First-principles data

According to rev-vdW-DF2, cyclo[C(C)CCHC(CC)CHCH] adsorbed on Ru(0001) precovered with 9.8 O per nm² (in-plane cell area 1.02 nm²) (remark: the layer rearranges into a higher form than its reference, and a lower one may exist) has a minimum adsorbate–surface C–Ru distance of 1.98 Å and a longest C–C bond in the adsorbed species of 1.51 Å.